Computed values

hydroxylated monoclinic HfO2(-111) surface (2.3 terminal OH/nm², 2.3 bridging OH/nm²), O atom (bonded to C, and to Hf of the surface; accepting an H bond from O) of intact adsorbed acetylacetone (enol), coverage 0.76 per nm² by PBEsol ΔSCF on r2SCAN+rVV10 geometries (remark: not checked against measurements; at best metastable, as a reacted form is lower; a bond of the surface opens) → core-level O 1s binding-energy shift (relative to O bonded to C in gaseous Hacac) -1.05 eV
a-InGaZnO4, O atom (neighbours Ga at 1.88 Å (which has 4 O), Zn at 2.04 Å (4 O), In at 2.11 Å (5 O), Zn at 2.37 Å (4 O); 2.05 Å from the defect) at an O vacancy (charge +2; the missing O was bonded to 2 In and 2 Zn; nearest metals Zn at 2.1 Å, In at 2.3 Å, In at 2.4 Å, Zn at 2.6 Å and Ga at 3.2 Å) by r²SCAN (remark: not checked against measurements; a learned potential made the glass; without the cell's charged background, about 0.2 eV higher per unit of positive charge; with the core hole its sign may differ) → initial-state O 1s binding-energy shift (relative to its element's mean in the defect-free film) 0.68 eV, initial-state O 1s binding-energy shift (relative to the same atom without the defect) 0.90 eV
amorphous SiO2 surface bearing 4.1 OH groups per nm², reaction RuCpEt(CO)2 → Ru(C5H5)Et(CO)* + CO (RuCpEt(CO)2 = dicarbonyl(cyclopentadienyl)(ethyl)ruthenium), 1.45 nm² cell by ωB97M-V//r2SCAN+rVV10 (remark: not checked against measurements; one patch of a glass that a learned potential made; the slab has a lower form) → reaction energy (from the separated reactants to the adsorbed products) 0.66 eV, reaction energy (from the separated reactants to the separated products) 0.95 eV, reaction energy (from the separated reactants to the separated products, with the surface annealed) 0.78 eV, desorption energy of the gaseous product 0.29 eV
clean ruthenium (0001) surface, (1-ethyl-1,4-cyclohexadiene)(ethylbenzene)ruthenium adsorbed on a full inhibitor layer of acetylacetone (enol) (bound by Hacac → C5H7O2* + ½ H2; 2.5 per nm²), 1.57 nm² cell by rev-vdW-DF2//r2SCAN+rVV10 (remark: not checked against measurements) → molecular adsorption energy (negative if bound) -0.91 eV
Si(100)-(2×1) with one OH and one H on each dimer (OH all on the same side of the row) and adsorbed N2, coverage 0.85 per nm², intact by HSE06-D3//r2SCAN+rVV10 (remark: not checked against measurements) → adsorption energy (negative if bound) -0.15 eV
adsorbate-free Ir(111), S atom (bonded to H and C, and to Ir of the surface) of intact adsorbed BuSH, coverage 0.98 per nm² by r2SCAN ΔSCF on r2SCAN+rVV10 geometries (remark: not checked against measurements) → core-level S 2p3/2 binding-energy shift (relative to S bonded to H and C in gaseous BuSH, after adding the adsorbate-free surface's work function) 0.11 eV, initial-state part of the S 2p3/2 shift (relative to S bonded to H and C in gaseous BuSH, after adding the adsorbate-free surface's work function) 3.08 eV, final-state (screening) part of the S 2p3/2 shift (relative to S bonded to H and C in gaseous BuSH, after adding the adsorbate-free surface's work function) -2.97 eV
Mo(110) + 0.5 ML O (2×1, 3-fold hollow) + 3.6 Cl(ads) per nm², 1.12 nm² cell by r2SCAN+rVV10 (remark: a rebuilt layer, which a real surface needn't reach) → mean Bader charge before the modification (surface Mo bonded to 1 Cl of the added atoms) 0.49 e, mean Bader charge after the modification (surface Mo bonded to 1 Cl of the added atoms) 0.58 e, mean length of the intact back bonds to Mo, O before the modification (surface Mo bonded to 1 Cl of the added atoms) 2.609 Å, mean length of the intact back bonds to Mo, O after the modification (surface Mo bonded to 1 Cl of the added atoms) 2.610 Å